First-principles data

compound; space group; system; theory; share of the lattice thermal conductivity that is tunnelling between modes at 300 K by the Boltzmann equation in r2SCAN, with one element's mass changed [%]; share of the heat-carrying phonons' scattering that is by four-phonon collisions at 300 K by the Boltzmann equation in r2SCAN, with one element's mass changed [%]; free path beyond which half of the heat is carried at 300 K by the Boltzmann equation in r2SCAN, with one element's mass changed [nm]; lattice thermal conductivity along a at 300 K by the Boltzmann equation in r2SCAN, with one element's mass changed [W/(m K)]; lattice thermal conductivity along b at 300 K by the Boltzmann equation in r2SCAN, with one element's mass changed [W/(m K)]; lattice thermal conductivity along c at 300 K by the Boltzmann equation in r2SCAN, with one element's mass changed [W/(m K)]
W8Sn5O22; P63/m, no. 176; temperature: 300, mass of: Sn, mass: 300.0; Boltzmann equation in r²SCAN, with Sn's mass set to 300; 11.40; 12.4; 73.1; 2.67; 2.67; 2.39
AlGaMgSe4; I-4, no. 82; temperature: 300, mass of: Se, mass: 32.1; Boltzmann equation in r²SCAN+rVV10, with Se's mass set to 32.1; 1.00; 7.0; 86.0; 7.97; 7.97; 11.05
Cd4TeSe3; R3m, no. 160; temperature: 300, grain: 20, mass of: Cd, mass: 65.4; Boltzmann equation in r²SCAN+rVV10, with Cd's mass set to 65.4; 4.00; 31.0; 58.9; 4.17; 4.17; 3.50
CuCd2GaS4; I-42m; temperature: 300, grain: 20, mass of: Ga, mass: 114.8; Boltzmann equation in r²SCAN, with Ga's mass set to 114.8; 2.11; 17.9; 117.4; 6.07; 6.07; 5.60
Sn2CdMgP4; I-4, no. 82; temperature: 300, mass of: Mg, mass: 112.4; Boltzmann equation in r²SCAN, with Mg's mass set to 112.4; 0.27; 14.7; 383.3; 20.01; 20.01; 21.23
In2Si2O7; P21/c, no. 14; temperature: 300, mass of: In, mass: 27.0; Boltzmann equation in r²SCAN, with In's mass set to 27; 6.94; 8.2; 50.5; 10.62; 9.02; 9.43
hexagonal GaInO3; P63/mmc, no. 194; temperature: 300, grain: 20, mass of: In, mass: 42.3; Boltzmann equation in r²SCAN, with In's mass set to 42.3; 1.62; 3.5; 56.0; 26.52; 26.52; 21.77
Sc2C3N6; R-3c, no. 167; temperature: 300, mass of: Sc, mass: 114.8; Boltzmann equation in r²SCAN, with Sc's mass set to 114.8; 8.36; 35.7; 19.9; 3.57; 3.57; 6.03
Cu2SiSeS2; Imm2, no. 44; temperature: 300, mass of: Se, mass: 127.6; Boltzmann equation in r²SCAN, with Se's mass set to 127.6; 2.05; 14.5; 110.8; 6.59; 4.55; 4.02
NaHoSe2; R-3m; temperature: 300, grain: 20, mass of: Na, mass: 6.9; Boltzmann equation in r²SCAN, with Na's mass set to 6.9; 1.76; 10.5; 21.1; 5.01; 5.01; 1.91
MgZn2P2; P-3m1; temperature: 300, mass of: Mg, mass: 40.1; Boltzmann equation in r²SCAN+rVV10, with Mg's mass set to 40.1; 6.00; 12.0; 19.5; 4.20; 4.20; 2.97
CuLiO; I4/mmm, no. 139; temperature: 300, mass of: Li, mass: 23.0; Boltzmann equation in r²SCAN, with Li's mass set to 23; 4.60; 14.5; 32.2; 6.11; 6.11; 6.25
sulvanite-type TaCu3S4; -; temperature: 300, mass of: Ta, mass: 50.9; Boltzmann equation in r²SCAN, with Ta's mass set to 50.9; 2.98; 9.6; 53.4; 3.91; 3.91; 3.91
GaZn2CuTe4; I-42m, no. 121; temperature: 300, mass of: Zn, mass: 112.4; Boltzmann equation in r²SCAN+rVV10, with Zn's mass set to 112.4; 1.14; 14.7; 187.0; 10.03; 10.03; 9.39
Ca3Ge2O7; Cmc21, no. 36; temperature: 300, grain: 20, mass of: Ca, mass: 70.8; Boltzmann equation in r²SCAN, with Ca's mass set to 70.8; 17.34; 8.6; 35.1; 3.96; 4.28; 4.42
ZrLu2O5; Cmcm, no. 63; temperature: 300, grain: 20, mass of: Lu, mass: 27.0; Boltzmann equation in r²SCAN, with Lu's mass set to 27; 3.61; 7.1; 75.4; 14.78; 9.68; 15.50
TaBO4; I41/amd; temperature: 300, mass of: Ta, mass: 91.2; Boltzmann equation in r²SCAN, with Ta's mass set to 91.2; 0.96; 2.1; 133.8; 43.45; 43.45; 55.38
pyrochlore Sn2Lu2O7; -; temperature: 300, mass of: Lu, mass: 45.0; Boltzmann equation in r²SCAN, with Lu's mass set to 45; 18.45; 10.1; 57.0; 4.01; 4.01; 4.01
cubic In5AgS8; -; temperature: 300, grain: 50, mass of: Ag, mass: 23.0; Boltzmann equation in r²SCAN+rVV10, with Ag's mass set to 23; 7.80; 12.5; 93.1; 3.44; 3.44; 3.44
double perovskite MgLa2GeO6; -; temperature: 300, mass of: Ge, mass: 24.3; Boltzmann equation in r²SCAN, with Ge's mass set to 24.3; 13.63; 16.3; 2.8; 3.29; 3.29; 4.16
GaScO3; P63cm, no. 185; temperature: 300, mass of: Sc, mass: 88.9; Boltzmann equation in r²SCAN, with Sc's mass set to 88.9; 6.30; 3.6; 70.1; 11.20; 11.20; 12.50
orthorhombic TiY2O5; -; temperature: 300, mass of: Y, mass: 138.9; Boltzmann equation in r²SCAN, with Y's mass set to 138.9; 7.18; 2.9; 71.9; 5.74; 9.95; 6.39
ScTlSe2; R-3m, no. 166; temperature: 300, mass of: Se, mass: 32.1; Boltzmann equation in r²SCAN+rVV10, with Se's mass set to 32.1; 5.46; 29.0; 5.9; 2.66; 2.66; 1.72
HfRb2Te3O12; R-3m, no. 166; temperature: 300, mass of: Rb, mass: 132.9; Boltzmann equation in r²SCAN, with Rb's mass set to 132.9; 13.63; 19.6; 7.1; 2.89; 2.89; 2.19
TiS3; P21/m; temperature: 300, mass of: Ti, mass: 91.2; Boltzmann equation in r²SCAN+D4, with Ti's mass set to 91.2; 2.15; 10.4; 38.9; 6.85; 16.11; 1.35
CaSiTeO6; P312; temperature: 300, mass of: Ca, mass: 10.0; Boltzmann equation in r²SCAN, with Ca's mass set to 10; 1.43; 2.1; 54.3; 22.44; 22.44; 7.34
monoclinic NbAlO4; -; temperature: 300, mass of: Al, mass: 87.6; Boltzmann equation in r²SCAN, with Al's mass set to 87.6; 2.75; 3.4; 70.6; 12.55; 16.57; 14.15
Zn3BeTe4; I-42m; temperature: 300, mass of: Be, mass: 65.4; Boltzmann equation in r²SCAN, with Be's mass set to 65.4; 1.04; 13.5; 193.1; 14.52; 14.52; 13.77
BaGaGe2As3; Pnma; temperature: 300, mass of: Ba, mass: 85.5; Boltzmann equation in r²SCAN+rVV10, with Ba's mass set to 85.5; 4.00; 6.0; 30.2; 2.26; 6.02; 1.12
CaSrP2; P-62m, no. 189; temperature: 300, grain: 20, mass of: Sr, mass: 40.1; Boltzmann equation in r²SCAN, with Sr's mass set to 40.1; 4.00; 8.0; 26.7; 7.47; 7.47; 8.23
AlCuSeS; I212121, no. 24; temperature: 300, mass of: Al, mass: 69.7; Boltzmann equation in r²SCAN, with Al's mass set to 69.7; 2.09; 14.0; 150.0; 6.25; 5.73; 6.23
Cd3Te2S; Cc, no. 9; temperature: 300, mass of: S, mass: 127.6; Boltzmann equation in r²SCAN, with S's mass set to 127.6; 4.01; 22.4; 123.3; 4.00; 3.90; 4.05